At the r2SCAN level, cesium cadmium bromide(10-10) [P63/mmc] (film thickness 19.8 Å) shows an average distance from each atom to its closest neighbor of 2.987 Å, a separation of the film's two opposite outermost atomic planes of 17.91 Å and a minimum distance between any two atoms of 2.763 Å.

According to rev-vdW-DF2, a neutral vacant antimony site (Vac_Sb) (site 1 of 2) in a sheet of GeSb2Se4 (28-atom supercell) has a vertical distance between the top and bottom atoms of 10.28 Å, an average outward breathing displacement of the defect's nearest neighbours of -0.069 Å and a maximum host-atom displacement of 0.535 Å.

At the PW91 level, the (11-20) surface of Ga2NP [P3m1] (5.3 Å film) shows an EA of 4.46 eV.

At the PBEsol level, yttrium nickel borocarbide(100) [I4/mmm] (film thickness 3.5 Å) shows a surface energy per unit area of 2.36 J/m2.

According to MACE-MPA-0 (machine-learned potential), MnFeTe2 [P-3m1] has a formation energy of -0.02 eV per atom.

According to PBE, CoPtGeSi(001) [P21] (film thickness 16.5 Å) has a WF of 5.21 eV.

Experimentally, SnO2 (P42/mnm) has an electron affinity of 4.8 eV. According to optB86b-vdW, the (001) surface of rutile SnO2 [P42/mnm] (4.9 Å film) has an EA of 6.01 eV.

According to HSEsol, a (11-20) surface slab of Na2HCl (t_film ≈ 7 Å, surface ∥ parent {110}_cubic, outermost Cl → F) has a calculated min. direct gap of 3.683 eV.